{"compound": "(110) LiBeF3 surface", "space_group": "C2/c", "method": "r2SCAN", "specific surface energy [J m⁻²]": 0.42}
{"compound": "AgIn5", "space_group": "P4/mmm", "system": "(103) surface", "method": "r2SCAN", "specific surface energy [J m⁻²]": 0.37}
{"compound": "(110) Cu4Si5S8 surface", "space_group": "I-4", "method": "r2SCAN", "specific surface energy [J m⁻²]": 0.20}
{"compound": "(20-1) Ag3IO6 surface", "space_group": "C2/m", "method": "r2SCAN", "specific surface energy [J m⁻²]": 0.44}
{"compound": "(100) chalcopyrite ZnGeAs2 surface", "method": "r2SCAN+rVV10", "specific surface energy [J m⁻²]": 0.94}
{"compound": "(0001) Au3Sn2Sb surface", "space_group": "P63/mmc", "method": "r2SCAN+rVV10", "specific surface energy [J m⁻²]": 0.56}
{"compound": "(120) TlGeTe2 surface", "space_group": "P21/c", "method": "r2SCAN+rVV10", "specific surface energy [J m⁻²]": 0.28}
{"compound": "BaSr2SbN", "space_group": "P63/mmc", "system": "(10-11) surface", "method": "r2SCAN", "specific surface energy [J m⁻²]": 0.73}
{"compound": "(110) ScZrNi4B4C2 surface", "space_group": "P4/mmm", "system": "NM calculation", "method": "r2SCAN", "specific surface energy [J m⁻²]": 2.00}
{"compound": "Cs4VSe4", "space_group": "P-421c", "system": "(101) surface", "method": "r2SCAN", "specific surface energy [J m⁻²]": 0.14}
{"compound": "(001) LaYO2Te surface", "space_group": "I4mm", "method": "r2SCAN", "specific surface energy [J m⁻²]": 0.74}
{"compound": "(10-2) Co2Al9 surface", "space_group": "P21/c", "system": "NM calculation", "method": "r2SCAN", "specific surface energy [J m⁻²]": 1.52}